Simulation summary

crystal; space group; system; method; result
Y₃Si₅(031) surface; #43; outermost layer Si, subsurface 2 Si; DFT-r2SCAN; work function Φ 4.14 eV
rutile-type ZnF₂(110) surface; -; outermost layer F, subsurface Zn₂F₂, from the bulk band edges; DFT-HSE06; VBM depth below vacuum 10.42 eV